Simulation summary

With HSE06 on r2SCAN geometries, we obtain for an O atom (bonded to 2 In and 2 Zn; 3.37 Å from the defect) at interstitial H (charge +1; as a hydroxyl; nearest metals Zn at 2.5 Å, Zn at 2.6 Å, Zn at 2.6 Å, In at 2.7 Å and In at 3.2 Å) in amorphous InGaZnO₄ with a low mass density of 5.24 g cm⁻³ (remark: such values missed their lab check; a learned potential made the glass; includes a lasting rearrangement of the glass) a nuclear quadrupole coupling constant C_Q of ¹⁷O of -1.81 MHz.
Calculations on an O atom (bonded to 1 In, 1 Ga and 1 Zn at 1.84 to 2.20 Å) in amorphous indium gallium zinc oxide with an atomic ratio of In:Ga:Zn = 3:1:1 (quenched sample no. 3, free of defects) with r2SCAN (remark: such values missed their lab check; a learned potential made the glass) yield a nuclear quadrupole coupling constant C_Q of ¹⁷O of -3.14 MHz and an electric-field-gradient (EFG) asymmetry η of 0.39.
Calculations on an O atom (bonded to 3 In and 1 Zn; 3.46 Å from the defect) at interstitial H (charge -1; as a hydroxyl; nearest metals Ga at 2.3 Å, In at 2.4 Å, In at 2.6 Å, Zn at 2.7 Å and In at 2.7 Å) in amorphous indium gallium zinc oxide with an atomic ratio of In:Ga:Zn = 4:1:1 with HSE06 on r2SCAN geometries (remark: such values missed their lab check; a learned potential made the glass; metals trap two of the electrons, and in HSE06 such forms are almost never as stable as charge +1) yield a nuclear quadrupole coupling constant C_Q of ¹⁷O of 2.77 MHz.
With HSE06 on r2SCAN geometries, we obtain for an O atom (bonded to 1 In, 1 Ga and 1 Zn; 3.28 Å from the defect) at an O vacancy holding one H (charge +1; as H on metal; the missing O was bonded to 1 In and 2 Zn; nearest metals Zn at 2.0 Å, Zn at 2.2 Å, In at 2.5 Å, Zn at 3.0 Å and In at 3.1 Å) in amorphous indium gallium zinc oxide with an atomic ratio of In:Ga:Zn = 2:1:3 (remark: such values missed their lab check; a learned potential made the glass) a nuclear quadrupole coupling constant C_Q of ¹⁷O of 4.89 MHz.
Calculations on an O atom (bonded to 2 In and 1 Ga at 1.94 to 2.14 Å) in amorphous In-Ga-O with In:Ga = 3:1 (quenched sample no. 1, free of defects) with HSE06 on r2SCAN geometries (remark: such values missed their lab check; a learned potential made the glass) yield a nuclear quadrupole coupling constant C_Q of ¹⁷O of 3.19 MHz.
Calculations on an O atom (bonded to 1 In and 2 Ga; to 1 In and 3 Ga without the defect; 2.73 Å from the defect) at an O vacancy holding one H (charge +1; as H on metal; the missing O was bonded to 3 Ga; nearest metals Ga at 1.8 Å, Ga at 2.3 Å, Ga at 2.8 Å, Ga at 3.0 Å and Ga at 3.1 Å) in amorphous indium gallium zinc oxide with an atomic ratio of In:Ga:Zn = 1:4:1 with HSE06 on r2SCAN geometries (remark: such values missed their lab check; a learned potential made the glass) yield a nuclear quadrupole coupling constant C_Q of ¹⁷O of 2.81 MHz.
With r2SCAN, we obtain for an O atom (bonded to 1 In and 3 Ga at 1.86 to 2.54 Å) in amorphous In-Ga-O with In:Ga = 1:5 (quenched sample no. 2, free of defects) (remark: such values missed their lab check; a learned potential made the glass) a nuclear quadrupole coupling constant C_Q of ¹⁷O of -2.19 MHz and an electric-field-gradient (EFG) asymmetry η of 0.81.
With LAK on r2SCAN geometries, we obtain for an O atom (bonded to 1 In and 3 Zn; 3.63 Å from the defect) at an O vacancy holding one H (charge +1; as H on metal; the missing O was bonded to 3 In; nearest metals In at 2.1 Å, In at 2.3 Å, In at 2.6 Å, In at 2.9 Å and In at 3.3 Å) in amorphous indium gallium zinc oxide with an atomic ratio of In:Ga:Zn = 5:1:6 (remark: such values missed their lab check; a learned potential made the glass) a nuclear quadrupole coupling constant C_Q of ¹⁷O of 1.41 MHz.
With LAK on r2SCAN geometries, we obtain for an O atom (bonded to 2 In and 1 Ga; 3.75 Å from the defect) at interstitial H (charge -1; as a hydroxyl; nearest metals Zn at 2.3 Å, Ga at 2.5 Å, Zn at 2.6 Å, In at 2.8 Å and Zn at 2.9 Å) in amorphous indium gallium zinc oxide with an atomic ratio of In:Ga:Zn = 4:2:3 (remark: such values missed their lab check; a learned potential made the glass; it may ionize in a larger cell; metals trap two of the electrons, and in HSE06 such forms are almost never as stable as charge +1; includes a lasting rearrangement of the glass; the sign means little, as η is near 1) a nuclear quadrupole coupling constant C_Q of ¹⁷O of -4.16 MHz.
Calculations on an O atom (bonded to 4 In; 3.35 Å from the defect) at an O vacancy holding two H (charge 0; as two H on metals; the missing O was bonded to 3 In; nearest metals In at 2.0 Å, In at 2.1 Å, In at 2.3 Å, In at 2.8 Å and In at 3.3 Å) in amorphous In-Zn-O with In:Zn = 5:1 with LAK on r2SCAN geometries (remark: such values missed their lab check; a learned potential made the glass; the sign means little, as η is near 1) yield a nuclear quadrupole coupling constant C_Q of ¹⁷O of -2.86 MHz.
With HSE06 on r2SCAN geometries, we obtain for an O atom (of a hydroxyl; neighbours In at 2.07 Å (which has 5 O), Zn at 2.15 Å (4 O); H at 0.976 Å; 0.98 Å from the defect) at an O vacancy holding two H (charge +2; as one H on metal and a hydroxyl; the missing O was bonded to 2 In and 2 Zn; nearest metals Zn at 1.9 Å, In at 2.2 Å, In at 2.2 Å, Zn at 2.6 Å and Zn at 3.5 Å) in amorphous indium gallium zinc oxide with an atomic ratio of In:Ga:Zn = 2:1:1 (remark: such values missed their lab check; a learned potential made the glass) a nuclear quadrupole coupling constant C_Q of ¹⁷O of -5.73 MHz and an electric-field-gradient (EFG) asymmetry η of 0.87.
With HSE06 on r2SCAN geometries, we obtain for an O atom (bonded to 1 In and 3 Ga at 1.86 to 2.30 Å) in amorphous indium gallium zinc oxide with an atomic ratio of In:Ga:Zn = 1:3:2 (quenched sample no. 1, free of defects) (remark: such values missed their lab check; a learned potential made the glass; the sign means little, as η is near 1) a nuclear quadrupole coupling constant C_Q of ¹⁷O of 2.45 MHz.
With r2SCAN, we obtain for an O atom (bonded to 3 Ga at 1.84 to 1.95 Å) in amorphous Ga-Zn-O with Ga:Zn = 2:1 (quenched sample no. 1, free of defects) (remark: such values missed their lab check; a learned potential made the glass) a nuclear quadrupole coupling constant C_Q of ¹⁷O of 4.93 MHz and an electric-field-gradient (EFG) asymmetry η of 0.43.
With LAK on r2SCAN geometries, we obtain for an O atom (bonded to 3 Ga; 3.62 Å from the defect) at an O vacancy (charge 0; the missing O was bonded to 3 Ga; nearest metals Ga at 1.6 Å, Ga at 1.6 Å, Ga at 3.0 Å, Ga at 3.1 Å and Ga at 3.8 Å) in Ga₂O₃ (amorphous) (remark: such values missed their lab check; a learned potential made the glass) a nuclear quadrupole coupling constant C_Q of ¹⁷O of 3.81 MHz.
With LAK on r2SCAN geometries, we obtain for an O atom (bonded to 1 In and 2 Ga; 2.24 Å from the defect) at interstitial H (charge -1; as a hydroxyl; nearest metals Ga at 2.5 Å, Zn at 2.7 Å, In at 2.8 Å, Ga at 3.4 Å and Zn at 3.6 Å) in amorphous indium gallium zinc oxide with an atomic ratio of In:Ga:Zn = 1:1:4 (remark: such values missed their lab check; a learned potential made the glass; metals trap two of the electrons, and in HSE06 such forms are almost never as stable as charge +1; includes a lasting rearrangement of the glass) a nuclear quadrupole coupling constant C_Q of ¹⁷O of 3.91 MHz.
With r2SCAN with semicore states, we obtain for an O atom (bonded to 1 In and 2 Ga at 1.85 to 2.11 Å) in amorphous indium gallium zinc oxide with an atomic ratio of In:Ga:Zn = 2:2:1 (quenched sample no. 7, free of defects) (remark: such values missed their lab check; a learned potential made the glass) a nuclear quadrupole coupling constant C_Q of ¹⁷O of 4.59 MHz.
Calculations on an O atom (bonded to 2 In and 2 Zn; 3.23 Å from the defect) at interstitial H (charge +1; as a hydroxyl; nearest metals Zn at 2.5 Å, In at 2.6 Å, Zn at 2.6 Å, Zn at 2.6 Å and Zn at 2.6 Å) in amorphous In-Zn-O with In:Zn = 1:3 with HSE06 on r2SCAN geometries (remark: such values missed their lab check; a learned potential made the glass) yield a nuclear quadrupole coupling constant C_Q of ¹⁷O of 2.52 MHz.
Calculations on an O atom (bonded to 1 In and 3 Ga at 1.86 to 2.16 Å) in amorphous In-Ga-O with In:Ga = 1:2 (quenched sample no. 1, free of defects) with HSE06 on r2SCAN geometries (remark: such values missed their lab check; a learned potential made the glass) yield a nuclear quadrupole coupling constant C_Q of ¹⁷O of 2.74 MHz.
With r2SCAN, we obtain for an O atom (bonded to 1 In and 3 Zn; 3.19 Å from the defect) at interstitial H (charge +1; as a hydroxyl; nearest metals Zn at 2.4 Å, Zn at 2.6 Å, Zn at 2.6 Å, In at 2.7 Å and In at 2.8 Å) in amorphous In-Zn oxide (In:Zn = 1:2) (remark: such values missed their lab check; a learned potential made the glass) a nuclear quadrupole coupling constant C_Q of ¹⁷O of 2.16 MHz and an electric-field-gradient (EFG) asymmetry η of 0.76.
Calculations on an O atom (bonded to 1 In and 2 Ga; 2.81 Å from the defect) at an O vacancy (charge 0; the missing O was bonded to 3 In; nearest metals In at 1.8 Å, In at 2.0 Å, In at 2.0 Å, Ga at 3.2 Å and In at 3.6 Å) in amorphous In-Ga-O with In:Ga = 1:1 with r2SCAN (remark: such values missed their lab check; a learned potential made the glass) yield a nuclear quadrupole coupling constant C_Q of ¹⁷O of 6.11 MHz and an electric-field-gradient (EFG) asymmetry η of 0.17.
Calculations on an O atom (bonded to 2 Ga and 1 Zn; 3.94 Å from the defect) at interstitial H (charge -1; as a hydroxyl; nearest metals Zn at 2.6 Å, Zn at 2.6 Å, Ga at 2.6 Å, Ga at 2.6 Å and In at 2.9 Å) in amorphous indium gallium zinc oxide with an atomic ratio of In:Ga:Zn = 1:1:2 with r2SCAN (remark: such values missed their lab check; a learned potential made the glass; metals trap two of the electrons, and in HSE06 such forms are almost never as stable as charge +1; includes a lasting rearrangement of the glass) yield a nuclear quadrupole coupling constant C_Q of ¹⁷O of 3.82 MHz and an electric-field-gradient (EFG) asymmetry η of 0.75.